First-principles data

HSE06 predicts that TiNbCN [P-6m2] has an energy of formation of -1.08 eV per atom.
MACE-MPA-0 (machine-learned potential) gives Ir₂PdGa₃ [P4/mmm] an energy of formation of -0.45 eV per atom.
GGA-PBEsol gives AlGa₃Sb₂As₂ [Amm2] an energy of formation of -0.14 eV per atom.
GGA-PBEsol predicts that ZrSeS [Imma] has an energy of formation of -1.47 eV per atom.
r²SCAN+SOC predicts that KMo₃Te₃ [P6₃/m] has an energy of formation of -0.59 eV per atom.
GGA-PBEsol predicts that ScAg2InO4 [P-3m1] has an energy of formation of -1.69 eV per atom.
LDA predicts that Ga₄AlN₂As₃ [R3m] (remark: doubtful: it includes the strain energy of another functional's geometry) has an energy of formation of -0.29 eV per atom.
rVV10 predicts that SnSb3Te6 [Cm] has an energy of formation of -0.14 eV per atom.
r²SCAN gives Sr₃Cu₂Ga₇ [C2/m] an energy of formation of -0.37 eV per atom.
SevenNet-l3i5 (machine-learned potential) predicts that FeCo2Pd2Pt [Cm] has an energy of formation of 0.05 eV per atom.
HSE06 predicts that Mg3BePo4 [P-43m] has an energy of formation of -0.60 eV per atom.
r²SCAN predicts that Ac₂Cu₂O₅ [C2/m] has an energy of formation of -2.33 eV per atom.
AM05 predicts that Au₃GaSn [P2₁/m] (remark: doubtful: it includes the strain energy of another functional's geometry) has an energy of formation of -0.06 eV per atom.
HSE06 predicts that Mg₆Pd₂AlGa [Pmm2] (remark: doubtful: it includes the strain energy of another functional's geometry) has an energy of formation of -0.42 eV per atom.
GGA-PBEsol gives BaMg6Al2 [P4/mmm] an energy of formation of -0.08 eV per atom.
r²SCAN+rVV10 predicts that MoRhP [Pnma] has an energy of formation of -0.66 eV per atom.
GGA-PBEsol predicts that SrPd₂Ge₂ [I4/mmm] has an energy of formation of -0.74 eV per atom.
HSE06 gives IrPt₈ [I4/mmm] (remark: doubtful: it includes the strain energy of another functional's geometry) an energy of formation of 0.04 eV per atom.
GGA-PBEsol gives Bi₃Te₂Se₂ [C2/m] an energy of formation of -0.24 eV per atom.
TPSS predicts that In₂AlAs₂Sb [Cm] (remark: doubtful: it includes the strain energy of another functional's geometry) has an energy of formation of -0.20 eV per atom.
OFR2 predicts that IrRh₆Co₇ [P3m1] (remark: doubtful: it includes the strain energy of another functional's geometry) has an energy of formation of 0.07 eV per atom.
r²SCAN+D3(BJ)-ATM+SOC gives Cd3HgSe4 [Pmc21] (remark: doubtful: it includes the strain energy of another functional's geometry) an energy of formation of -0.62 eV per atom.
MACE-MPA-0 (machine-learned potential) predicts that Ge₂SbSe₃ [P2₁/m] (remark: doubtful: it includes the strain energy of another functional's geometry) has an energy of formation of -0.13 eV per atom.
BEEF-vdW predicts that Ba₃MoO₆ [C2/m] (remark: doubtful: it includes the strain energy of another functional's geometry) has an energy of formation of -2.65 eV per atom.
LDA predicts that CuAgZnSiS₄ [Pc] (remark: doubtful: it includes the strain energy of another functional's geometry) has an energy of formation of -0.59 eV per atom.
MACE-MPA-0 (machine-learned potential) predicts that Ag₂CdSiS₄ [Pmn2₁] has an energy of formation of -0.47 eV per atom.
HSE06 predicts that V₃Mo₈ [C2/m] (remark: doubtful: it includes the strain energy of another functional's geometry) has an energy of formation of -0.12 eV per atom.
SevenNet-0 (machine-learned potential) predicts that Ti₂Co₂In [P4/mbm] has an energy of formation of -0.40 eV per atom.
PBEsol+SOC predicts that MgHfSb [P4/nmm] (remark: doubtful: it includes the strain energy of another functional's geometry) has an energy of formation of -0.46 eV per atom.
HSE06 predicts that Nb₆Mo₅Al [Immm] (remark: doubtful: it includes the strain energy of another functional's geometry) has an energy of formation of -0.19 eV per atom.
LDA predicts that Pb₄Cd₂O₄BrCl₃ [P1] (remark: doubtful: it includes the strain energy of another functional's geometry) has an energy of formation of -1.30 eV per atom.
r²SCAN predicts that Mg₂FeGa₃ [Cmcm] has an energy of formation of -0.15 eV per atom.